Simulation summary

* surface reaction Mo((CH3)3CN)Cl2* = MoCl2* + (CH3)3CN* at Mo(110): harmonic transition-state theory on RPBE//rev-vdW-DF2 (remark: a bond is so stretched that an adsorbate may be little more than its pieces) log10(k_f/s⁻¹) at 200 °C 6.4, log10(k_f/s⁻¹) at 300 °C 7.5, log10(k_f/s⁻¹) at 400 °C 8.2
* an extra Tl atom in hydrogenated amorphous silicon carbonitride (SiCN:H) with 39% H, charge +1, mean over cells: DD-PBE0 on r²SCAN geometries (remark: not checked against measurements; the glass is a bond-switching model) barrier to diffuse 10 Å from its lowest-energy site 0.95 eV
* c-boron nitride, vanadium substitutional on B, energetically preferred configuration in each charge state: HSE (remark: not checked against measurements) variation in defect formation energy with Fermi level at the top of the valence band, charge state +1, isotropic volume change of -1.5% 389 meV, variation in defect formation energy with Fermi level at the top of the valence band, charge state +1, isotropic volume change of +1.5% -378 meV, E_f(ε) − E_f(0) for charge state q = +1 with E_F at the VBM, biaxial strain ε = -2% in the (001) plane, most favorable orientation 809 meV, E_f(ε) − E_f(0) for charge state q = +1 with E_F at the VBM, biaxial strain ε = +2% in the (001) plane, most favorable orientation -668 meV, change in defect formation energy at -1% strain under uniaxial stress along [110] for charge state +1, most favorable orientation, Fermi level at the VBM 227 meV, change in defect formation energy at +1% strain under uniaxial stress along [110] for charge state +1, most favorable orientation, Fermi level at the VBM -169 meV
* dissociation of adsorbed SiH3N(CH3)2 into adsorbed SiH2N(CH3)2 and H on CH2CHCH2-precovered Ni/Si-terminated NiSi(111) (1.7 CH2CHCH2/nm²), slab cell with a surface area of 1.16 nm²: optB88-vdW//rev-vdW-DF2 (remark: the same calculation in rev-vdW-DF2 missed its lab check on clean surfaces' barriers) E_a,app (from the gas-phase reactant) -0.80 eV
* VCoB3 (space group Cmcm, no. 63), r²SCAN meta-GGA geometry, axes labelled b, a, c from longest to shortest: GGA-PBEsol product of bulk resistivity and electron mean free path for current along a, with constant mean free path 11.9 ×10⁻¹⁶ Ω m², (ρ₀λ)_b, constant mean free path 28.1 ×10⁻¹⁶ Ω m², ρλ along the c axis at constant λ 10.2 ×10⁻¹⁶ Ω m², ρ×λ figure of merit (constant mean free path, from the isotropic average of the conductivity tensor) 13.8 ×10⁻¹⁶ Ω m²
* the gas-phase dissociation SiEt2Cl⁻ → SiEtCl + C2H5⁻: ωB97M-V//ωB97X-D3(BJ) (remark: not checked against measurements) energy of dissociation at 0 K 4.04 eV
* the gas-phase dissociative electron attachment e⁻ + C2H3 → CH2 + CH⁻, parent molecule: vinyl radical: PBE0-D3(BJ)//ωB97X-D3(BJ) (remark: not checked against measurements) thermochemical reaction threshold ΔE(0 K) 5.78 eV
* beta-Si3N4 (space group P63/m), Fe on Si's site, net spin 4 μB at charge 0 and 5 μB at charge -1: r²SCAN (remark: the spin is unsure; may be a broken-symmetry spin state; such values missed their lab check) effective phonon energy ħΩ in charge state 0, along the 0/-1 configuration coordinate 71 meV, ΔE_rel at q = -1, initial geometry q = 0 0.63 eV, Huang–Rhys factor S for relaxation in charge state -1 from the geometry of charge state 0 7.2, effective phonon energy ħΩ in charge state -1, along the 0/-1 configuration coordinate 76 meV, emission FWHM at 0 K for electron capture in charge state 0 0.59 eV
* an interstitial O2 molecule in amorphous InGaZnO4 (cooled at 270 K/ps), at a site beside a void where it rests at charge 0 as a triplet O2 molecule, with O bonded to In at 2.60 Å, and O bonded to Zn at 2.37 Å, Fermi level at the conduction band minimum, against O2 gas: HISS (remark: a learned potential made the glass; not checked against measurements, and a related check on crystals missed; without dispersion; one site in one model) defect formation energy, q = 0 1.32 eV, defect formation energy, q = -1 -0.25 eV, defect formation energy, q = -2 -1.28 eV
* gas-phase dissociative electron attachment e⁻ + acac → CH3C(O)CHCO + CH3⁻, parent molecule: the neutral radical of the acetylacetonato ligand: PBE0-D3(BJ)//ωB97X-D3(BJ) (remark: not checked against measurements) thermochemical reaction threshold ΔE(0 K) 1.36 eV
* gas-phase dissociative electron attachment e⁻ + MoMe2 → MoMe + CH3⁻: CCSD(T)//ωB97X-D3(BJ) (remark: not checked against measurements) thermochemical reaction threshold ΔE(0 K) 2.25 eV
* step in which adsorbed CH2CC and adsorbed O react to give adsorbed CHCC and adsorbed OH on Ni(111): rev-vdW-DF2 (remark: this method missed its lab check) activation barrier from reactants adsorbed at infinite separation 1.35 eV
* gaseous TaCl4(NEtMe), name: tetrachloro(ethylmethylamido)tantalum: B2GP-PLYP-D3(BJ)//ωB97X-D3(BJ) (remark: not checked against measurements; the ion is at best metastable) IE_ad 8.45 eV
* the reaction CH3CH2CHC* → CH3CHCHC* + H* on Al/Rh-terminated RhAl(110): harmonic transition-state theory on rev-vdW-DF2 (remark: this method missed its lab check on barriers) log10(k_f/s⁻¹) at 200 °C 5.3, log10(k_f/s⁻¹) at 300 °C 6.6, log10(k_f/s⁻¹) at 400 °C 7.5, log10 of the site-normalized backward rate constant in s⁻¹ at unit coverages, 300 °C 7.3
* electron-attachment-induced fragmentation of vapor-phase HCOCl into HCO⁻ and neutral Cl: B2GP-PLYP-D3(BJ)//ωB97X-D3(BJ) (remark: not checked against measurements) thermochemical reaction threshold ΔE(0 K) 3.22 eV
* copper (space group Fm-3m, no. 225), cleavage fracture along a (110) sheet of H_i defects, H areal density 2.77 nm⁻², i.e. 1 per 4 in-plane primitive cells, uncharged cell, interlayer spacing 1.26 Å at the cut: PBEsol on rescaled r²SCAN geometries (remark: not checked against measurements) relaxed work of separation W_sep (both surfaces combined) 3.61 J m-2